{"compound": "O-site N with added H close to the a-Al2O3/a-InGaZnO4 interface", "system": "0.6 Å into the amorphous InGaZnO4 from interface 2", "method": "HSE06", "remark": "one site in one model; includes a wider rearrangement of the stack; an unsure charge correction; its depth differs with its charge; the passivant doesn't stay bonded at the defect; not checked against measurements", "binding energy of H relative to interstitial H at 4.7 Å into the amorphous InGaZnO4, positive for bound, EF at the a-InGaZnO4 VBM [eV]": -0.67, "hydrogen binding energy with respect to interstitial H 4.7 Å into amorphous InGaZnO4 (positive = bound), Fermi level in the middle of the amorphous InGaZnO4 band gap [eV]": -0.67}